Simulation summary

HfNaRb2OF5 (No. 107) by r²SCAN → calculated energy gap 5.7 eV
SnY6As2S3 (No. 12) by r²SCAN → ρλ along the worst axis 25.1 ×10⁻¹⁶ Ω m²